Relaxed structures from a DFT study of Si on P's site at the P core of the perfect 60° dislocation in GaP (F-43m)

They can include metastable forms and reference structures, such as a clean host or a free molecule. Learned potentials proposed many of the starting structures, and made any amorphous part.

The defect in the dipole's cell (Ga288P287Si, net moment 1 μB), relaxed in r2SCAN:
576
Lattice="18.2202 -18.9769 -0.8794 21.7806 18.9769 0.4988 0 0 15.4207" pbc="T T T"
P 23.849 -0.411 -0.221
P 22.119 -3.56 0.006
Ga 17.623 -2.763 -0.011
Ga 24.336 -2.754 0.01
P 20.068 -6.719 0.146
Ga 22.285 -5.929 0.128
P 15.473 -3.603 0.071
P 19.855 -16.207 0.19
Ga 15.506 -15.42 0.244
Ga 22.15 -15.414 0.191
P 22.305 -13.037 0.218
Ga 24.583 -12.277 0.238
Ga 17.871 -12.25 0.244
P 17.909 -9.886 0.245
P 24.622 -9.874 0.216
Ga 20.126 -9.087 0.204
P 26.879 -6.644 0.194
Ga 15.638 -5.955 0.202
P 29.165 -3.289 0.178
P 15.655 -13.061 0.301
Ga 26.876 -9.07 0.258
Ga 29.132 -5.754 0.257
Ga 13.531 -9.132 0.356
P 13.476 -6.805 0.356
Ga 11.163 -3.04 0.35
P 11.332 -9.903 0.479
Ga 31.621 -2.632 0.47
Ga 9.1 -6.159 0.584
P 38.896 -0.419 0.634
P 6.875 -6.796 0.688
P 9.06 -3.87 0.705
P 32.25 -0.311 0.704
Ga 34.563 0.425 0.665
Ga 4.975 -2.748 0.842
P 35.063 2.758 0.803
Ga 33.123 6.762 0.921
P 5.529 -0.441 1.026
Ga 1.178 0.426 1.008
Ga 30.906 3.81 0.963
P 30.897 6.105 1.02
Ga 7.857 0.342 1.064
Si 8.504 2.647 1.108
P 28.749 3.004 1.117
Ga 28.664 9.869 1.12
P 10.894 5.789 1.223
Ga 26.497 6.803 1.197
P 13.138 9.099 1.237
P 26.458 9.126 1.215
Ga 10.876 3.317 1.265
P 24.336 5.95 1.308
Ga 13.12 6.675 1.291
P 19.874 9.083 1.332
Ga 15.39 9.886 1.307
Ga 22.089 9.887 1.307
P 22.145 12.248 1.335
P 15.453 12.277 1.311
Ga 24.36 13.065 1.296
P 15.63 2.74 1.424
Ga 17.843 3.551 1.447
Ga 24.463 3.601 1.367
P 17.696 5.921 1.364
Ga 19.913 6.717 1.359
Ga 17.724 13.04 1.353
P 17.919 15.407 1.412
P 24.53 15.42 1.374
Ga 20.205 16.217 1.419
P 13.849 -0.493 1.521
P 22.315 2.754 1.456
Ga 16.013 0.384 1.595
P 20.526 -0.418 1.685
P 27.159 -0.336 1.706
Ga 22.695 0.408 1.667
P 18.757 -3.569 1.938
Ga 20.945 -2.765 1.904
P 25.572 -3.508 1.981
Ga 14.343 -2.807 1.969
Ga 27.827 -2.653 2.034
Ga 29.072 0.87 1.963
Ga 18.788 -15.405 2.124
Ga 21.2 -12.245 2.145
P 21.245 -9.871 2.134
Ga 23.486 -9.085 2.133
P 16.746 -6.739 2.13
P 23.447 -6.701 2.072
Ga 18.937 -5.93 2.065
Ga 25.684 -5.893 2.097
P 16.541 -16.232 2.159
P 18.956 -13.04 2.164
Ga 14.602 -12.245 2.242
P 27.997 -9.908 2.205
Ga 16.812 -9.094 2.177
P 30.266 -6.609 2.215
P 14.618 -9.906 2.27
Ga 12.373 -6.042 2.294
P 12.254 -3.716 2.275
Ga 10.229 -9.167 2.428
Ga 32.555 -5.881 2.354
P 32.714 -3.494 2.405
P 10.203 -6.862 2.486
Ga 35.063 -2.751 2.466
Ga 5.841 -5.974 2.643
P 35.575 -0.416 2.582
Ga 37.864 0.403 2.57
P 5.925 -3.638 2.742
Ga 8.137 -2.988 2.69
Ga 31.363 0.692 2.673
Ga 34.102 3.641 2.75
P 34.178 5.968 2.828
P 2.215 -0.397 2.927
P 31.899 2.963 2.86
P 8.77 -0.735 2.98
Ga 4.511 0.425 2.953
P 5.003 2.76 3.007
Ga 7.373 3.484 3.022
Ga 29.805 6.833 2.971
P 29.774 9.141 3.027
Ga 27.651 3.761 3.066
P 7.459 5.891 3.07
P 27.609 6.071 3.107
Ga 9.745 6.632 3.12
Ga 12.006 9.931 3.144
P 12.197 2.633 3.218
P 14.307 5.897 3.238
Ga 23.229 6.739 3.24
P 16.521 9.086 3.243
P 23.184 9.093 3.227
Ga 25.377 9.91 3.159
P 25.411 12.25 3.207
P 25.572 2.806 3.3
Ga 14.418 3.507 3.32
P 21.039 5.925 3.291
Ga 16.542 6.704 3.279
Ga 18.76 9.872 3.26
P 18.825 12.243 3.277
Ga 21.065 13.046 3.273
P 21.261 15.408 3.337
Ga 23.509 16.244 3.317
Ga 12.634 0.278 3.356
P 19.004 2.754 3.398
Ga 21.19 3.564 3.37
P 17.187 -0.42 3.571
P 23.849 -0.411 3.635
Ga 19.363 0.401 3.571
Ga 25.98 0.482 3.588
Ga 17.614 -2.761 3.84
P 15.463 -3.599 3.92
P 22.118 -3.559 3.861
Ga 24.335 -2.754 3.865
P 19.844 -16.207 4.05
Ga 22.132 -15.411 4.044
P 20.067 -6.718 4.001
P 26.879 -6.643 4.05
Ga 22.284 -5.928 3.983
P 29.165 -3.29 4.034
Ga 15.506 -15.42 4.098
P 22.3 -13.035 4.076
Ga 24.573 -12.261 4.096
Ga 17.87 -12.249 4.098
P 17.908 -9.886 4.1
P 24.619 -9.864 4.078
Ga 20.125 -9.086 4.058
Ga 26.876 -9.069 4.112
Ga 15.634 -5.95 4.054
Ga 29.131 -5.754 4.113
P 10.675 -0.68 4.088
P 15.655 -13.061 4.155
Ga 13.528 -9.124 4.208
P 13.47 -6.794 4.207
Ga 11.185 -2.942 4.233
P 11.331 -9.9 4.334
Ga 31.621 -2.632 4.326
Ga 9.108 -6.146 4.444
P 6.883 -6.789 4.546
P 38.897 -0.42 4.489
Ga 34.561 0.425 4.52
P 9.101 -3.861 4.568
P 32.248 -0.311 4.559
Ga 4.983 -2.744 4.695
P 35.063 2.757 4.658
Ga 30.907 3.811 4.818
Ga 33.123 6.765 4.776
P 5.533 -0.429 4.881
Ga 7.885 0.315 4.877
Ga 1.18 0.424 4.861
P 30.897 6.106 4.875
P 8.486 2.646 4.978
P 28.749 3.004 4.972
Ga 28.668 9.875 4.977
Ga 10.906 3.323 5.096
P 10.88 5.78 5.073
Ga 13.123 6.662 5.142
Ga 26.498 6.806 5.052
P 13.132 9.089 5.092
P 26.461 9.129 5.07
Ga 24.463 3.602 5.222
P 17.697 5.92 5.219
P 24.337 5.951 5.164
Ga 19.913 6.717 5.214
P 19.875 9.083 5.188
Ga 15.387 9.88 5.162
Ga 22.09 9.888 5.162
P 22.147 12.249 5.19
P 15.451 12.273 5.166
Ga 17.722 13.037 5.208
Ga 24.363 13.068 5.151
P 24.535 15.424 5.228
P 15.634 2.736 5.281
P 22.315 2.755 5.312
Ga 17.844 3.551 5.305
P 17.918 15.406 5.267
Ga 20.205 16.216 5.274
P 13.867 -0.503 5.374
P 20.521 -0.416 5.538
Ga 16.016 0.38 5.459
Ga 22.691 0.409 5.521
P 27.159 -0.336 5.561
P 18.753 -3.567 5.79
P 25.572 -3.507 5.836
Ga 14.348 -2.806 5.834
Ga 20.941 -2.763 5.757
Ga 29.071 0.871 5.821
P 23.445 -6.697 5.929
Ga 18.935 -5.928 5.919
Ga 27.827 -2.653 5.89
P 16.537 -16.232 6.015
Ga 18.781 -15.403 5.982
P 18.953 -13.038 6.02
Ga 21.195 -12.242 6
P 21.243 -9.868 5.99
Ga 16.811 -9.091 6.03
Ga 23.482 -9.079 5.991
P 16.744 -6.737 5.983
Ga 25.683 -5.892 5.953
Ga 14.602 -12.244 6.095
P 14.617 -9.904 6.121
P 27.996 -9.914 6.059
P 30.265 -6.613 6.07
P 12.262 -3.721 6.135
Ga 12.374 -6.039 6.153
Ga 32.554 -5.884 6.209
Ga 10.23 -9.166 6.286
P 10.205 -6.863 6.344
P 32.712 -3.496 6.26
Ga 35.061 -2.752 6.32
P 35.573 -0.417 6.435
Ga 37.862 0.403 6.423
Ga 5.845 -5.968 6.497
Ga 8.146 -2.97 6.528
Ga 31.363 0.692 6.53
P 5.934 -3.63 6.596
Ga 34.102 3.641 6.604
P 31.899 2.963 6.715
P 34.178 5.968 6.682
P 8.777 -0.705 6.84
P 2.214 -0.397 6.783
Ga 4.511 0.416 6.807
P 5.009 2.755 6.849
Ga 29.805 6.834 6.826
Ga 7.366 3.472 6.891
Ga 27.651 3.762 6.921
P 7.464 5.875 6.909
P 29.775 9.141 6.882
P 27.61 6.072 6.962
Ga 9.748 6.626 6.979
Ga 12.006 9.926 6.999
Ga 25.379 9.912 7.013
P 12.174 2.618 7.066
P 14.303 5.891 7.093
P 21.039 5.926 7.146
Ga 16.541 6.7 7.134
Ga 23.23 6.741 7.095
P 16.519 9.083 7.098
P 23.186 9.094 7.082
Ga 18.758 9.871 7.115
P 18.824 12.241 7.132
P 25.414 12.253 7.061
Ga 21.065 13.045 7.127
Ga 12.621 0.254 7.193
P 25.572 2.806 7.155
Ga 14.409 3.501 7.164
Ga 21.191 3.565 7.226
P 21.262 15.407 7.191
Ga 23.511 16.243 7.171
P 19.005 2.754 7.254
P 17.192 -0.422 7.432
Ga 19.366 0.4 7.43
Ga 25.979 0.482 7.442
P 23.848 -0.41 7.489
P 22.116 -3.556 7.715
Ga 17.619 -2.763 7.699
Ga 24.334 -2.753 7.719
Ga 22.281 -5.923 7.838
P 15.469 -3.602 7.781
P 19.85 -16.206 7.899
Ga 22.141 -15.409 7.898
P 22.299 -13.035 7.928
Ga 24.574 -12.275 7.947
P 24.62 -9.874 7.926
Ga 20.122 -9.084 7.914
P 20.065 -6.716 7.855
P 26.878 -6.646 7.904
Ga 15.637 -5.951 7.912
P 29.164 -3.291 7.888
Ga 15.502 -15.419 7.953
P 15.653 -13.061 8.009
Ga 17.868 -12.246 7.953
P 17.906 -9.883 7.954
Ga 26.875 -9.072 7.968
Ga 29.131 -5.757 7.967
P 10.669 -0.669 7.978
Ga 13.531 -9.129 8.063
P 13.475 -6.802 8.06
Ga 11.188 -2.937 8.082
P 11.333 -9.904 8.188
Ga 31.62 -2.634 8.181
Ga 9.106 -6.136 8.295
P 38.893 -0.419 8.342
P 6.884 -6.787 8.4
P 9.098 -3.847 8.415
P 32.249 -0.313 8.414
Ga 34.562 0.424 8.375
Ga 4.984 -2.747 8.548
P 35.06 2.757 8.513
Ga 33.124 6.762 8.631
P 5.527 -0.429 8.743
Ga 1.174 0.426 8.713
Ga 30.907 3.81 8.673
P 30.897 6.105 8.73
Ga 7.879 0.301 8.751
P 8.491 2.632 8.822
P 28.749 3.004 8.827
Ga 28.669 9.877 8.831
P 10.88 5.776 8.931
Ga 26.499 6.807 8.907
P 13.131 9.086 8.948
P 26.462 9.13 8.925
Ga 10.909 3.32 8.952
P 24.338 5.952 9.018
Ga 13.124 6.66 8.998
P 19.874 9.082 9.042
Ga 15.386 9.878 9.017
Ga 22.09 9.887 9.017
P 22.147 12.248 9.045
P 15.45 12.271 9.021
Ga 24.363 13.067 9.005
P 15.624 2.732 9.131
Ga 24.465 3.603 9.077
P 17.695 5.918 9.074
Ga 19.912 6.715 9.069
Ga 17.721 13.036 9.062
P 17.916 15.405 9.122
P 24.536 15.423 9.083
Ga 20.203 16.215 9.127
P 13.858 -0.508 9.238
P 22.317 2.755 9.166
Ga 17.838 3.548 9.156
Ga 16.011 0.375 9.315
P 20.525 -0.417 9.395
P 27.159 -0.336 9.415
Ga 22.695 0.409 9.378
P 18.756 -3.568 9.648
Ga 20.943 -2.764 9.615
P 25.571 -3.508 9.69
Ga 14.35 -2.808 9.692
Ga 27.827 -2.653 9.744
Ga 29.072 0.87 9.672
Ga 18.783 -15.404 9.833
P 21.242 -9.868 9.843
Ga 23.481 -9.078 9.84
P 16.746 -6.737 9.841
P 23.444 -6.697 9.779
Ga 18.937 -5.929 9.776
Ga 25.683 -5.892 9.807
P 16.538 -16.232 9.867
P 18.953 -13.039 9.873
Ga 21.195 -12.242 9.857
P 27.996 -9.914 9.915
Ga 16.812 -9.092 9.888
P 30.265 -6.613 9.925
Ga 14.603 -12.247 9.951
P 14.619 -9.908 9.976
Ga 12.376 -6.053 10.002
P 12.266 -3.735 9.979
Ga 10.23 -9.17 10.136
Ga 32.554 -5.884 10.064
P 32.713 -3.496 10.115
P 10.204 -6.867 10.191
Ga 35.062 -2.752 10.175
P 35.574 -0.417 10.291
Ga 37.863 0.403 10.28
Ga 5.843 -5.971 10.351
Ga 8.143 -2.978 10.383
Ga 31.363 0.691 10.383
P 5.931 -3.633 10.451
Ga 34.101 3.64 10.46
P 34.178 5.967 10.538
P 2.201 -0.396 10.636
P 31.899 2.963 10.571
P 8.774 -0.715 10.728
Ga 4.489 0.422 10.656
P 5.005 2.757 10.704
Ga 7.362 3.477 10.734
Ga 29.805 6.832 10.68
P 29.774 9.139 10.736
Ga 27.651 3.761 10.776
P 7.462 5.878 10.762
P 27.609 6.071 10.817
Ga 9.747 6.627 10.838
P 12.172 2.619 10.928
P 14.303 5.891 10.95
Ga 23.23 6.74 10.95
P 23.185 9.094 10.937
Ga 12.006 9.926 10.856
Ga 25.378 9.911 10.868
P 25.413 12.252 10.916
P 25.572 2.806 11.01
Ga 14.413 3.501 11.02
P 21.039 5.925 11.001
Ga 16.542 6.7 10.989
P 16.518 9.082 10.953
Ga 18.758 9.87 10.97
P 18.823 12.241 10.987
Ga 21.064 13.044 10.982
P 21.258 15.407 11.045
Ga 23.505 16.242 11.023
Ga 12.64 0.267 11.071
P 19.006 2.753 11.105
Ga 21.192 3.565 11.078
P 17.194 -0.423 11.285
P 23.85 -0.411 11.344
Ga 19.369 0.4 11.285
Ga 25.981 0.482 11.298
P 15.467 -3.6 11.64
P 22.119 -3.559 11.571
Ga 17.62 -2.764 11.555
Ga 24.336 -2.754 11.575
P 20.067 -6.719 11.712
Ga 22.284 -5.928 11.694
P 29.165 -3.29 11.743
P 19.845 -16.207 11.751
Ga 15.506 -15.42 11.809
Ga 22.133 -15.409 11.758
P 22.3 -13.033 11.781
Ga 24.572 -12.257 11.801
Ga 17.87 -12.249 11.81
P 17.908 -9.886 11.81
P 24.618 -9.862 11.774
Ga 20.125 -9.086 11.77
Ga 26.876 -9.069 11.823
P 26.879 -6.643 11.758
Ga 15.637 -5.952 11.769
Ga 29.131 -5.754 11.822
P 10.687 -0.716 11.817
P 15.655 -13.061 11.866
Ga 13.532 -9.137 11.917
P 13.478 -6.811 11.91
Ga 11.194 -2.984 11.928
P 11.331 -9.904 12.043
Ga 31.621 -2.632 12.036
Ga 9.106 -6.158 12.146
P 38.894 -0.419 12.199
Ga 34.562 0.424 12.23
P 6.88 -6.794 12.254
P 9.097 -3.871 12.261
P 32.248 -0.311 12.269
Ga 4.974 -2.747 12.398
P 35.063 2.757 12.369
Ga 30.906 3.809 12.528
Ga 33.123 6.762 12.486
P 5.498 -0.424 12.588
Ga 7.823 0.323 12.597
Ga 1.175 0.426 12.574
P 30.897 6.104 12.585
P 8.471 2.64 12.66
P 28.749 3.003 12.683
Ga 28.666 9.87 12.685
Ga 10.897 3.323 12.811
P 10.877 5.779 12.79
Ga 26.498 6.804 12.761
P 13.131 9.088 12.804
P 26.46 9.127 12.78
Ga 24.463 3.601 12.932
P 17.697 5.92 12.929
P 24.337 5.95 12.873
Ga 13.123 6.661 12.856
Ga 19.913 6.717 12.924
P 19.874 9.083 12.897
Ga 15.386 9.879 12.872
Ga 22.09 9.887 12.871
P 22.145 12.248 12.9
P 15.45 12.272 12.877
Ga 17.722 13.037 12.918
Ga 24.36 13.067 12.859
P 24.528 15.423 12.936
P 15.636 2.735 12.983
P 22.315 2.754 13.021
Ga 17.847 3.55 13.008
P 17.917 15.405 12.977
Ga 20.204 16.216 12.984
P 13.867 -0.497 13.104
Ga 16.027 0.38 13.169
Ga 22.695 0.408 13.232
P 20.526 -0.418 13.25
P 27.16 -0.337 13.271
P 18.758 -3.569 13.503
P 25.572 -3.508 13.546
Ga 20.945 -2.765 13.47
Ga 29.072 0.87 13.531
P 23.447 -6.701 13.637
Ga 18.938 -5.93 13.632
Ga 14.352 -2.805 13.554
Ga 27.827 -2.653 13.6
P 16.541 -16.232 13.724
Ga 18.788 -15.405 13.692
P 18.956 -13.04 13.73
Ga 21.2 -12.245 13.713
P 21.245 -9.871 13.7
Ga 16.812 -9.094 13.743
Ga 23.486 -9.084 13.7
P 16.747 -6.74 13.696
Ga 25.684 -5.893 13.663
Ga 14.603 -12.246 13.807
P 14.618 -9.907 13.834
P 27.998 -9.909 13.769
P 30.266 -6.609 13.78
P 12.276 -3.761 13.828
Ga 12.382 -6.077 13.855
Ga 32.555 -5.881 13.919
Ga 10.228 -9.173 13.994
P 32.714 -3.494 13.97
Ga 35.063 -2.751 14.031
P 10.202 -6.87 14.05
P 35.574 -0.416 14.146
Ga 37.864 0.403 14.136
Ga 5.833 -5.985 14.204
Ga 8.113 -3.032 14.218
Ga 31.363 0.692 14.24
P 5.901 -3.65 14.303
Ga 34.103 3.64 14.315
P 31.9 2.963 14.426
P 34.178 5.968 14.393
P 8.636 -0.749 14.544
P 2.211 -0.396 14.495
Ga 4.503 0.431 14.528
P 5.006 2.763 14.549
Ga 29.804 6.83 14.536
Ga 7.375 3.49 14.609
Ga 27.65 3.761 14.631
P 7.458 5.897 14.599
P 29.772 9.137 14.591
P 27.608 6.07 14.672
Ga 9.744 6.631 14.701
Ga 12.006 9.931 14.711
Ga 25.374 9.906 14.723
P 12.194 2.672 14.796
P 14.309 5.903 14.806
Ga 16.546 6.706 14.844
Ga 23.228 6.738 14.805
P 16.521 9.088 14.808
P 23.182 9.091 14.792
Ga 18.76 9.873 14.825
P 18.825 12.243 14.842
P 25.403 12.245 14.771
Ga 21.065 13.046 14.838
Ga 12.698 0.366 14.938
P 25.571 2.805 14.866
Ga 14.434 3.518 14.871
Ga 21.19 3.564 14.935
P 21.038 5.924 14.856
P 21.261 15.408 14.902
Ga 23.508 16.244 14.882
P 19.005 2.754 14.962
P 17.197 -0.422 15.141
Ga 19.371 0.401 15.14
P 10.685 -0.823 15.206
Ga 25.98 0.481 15.153
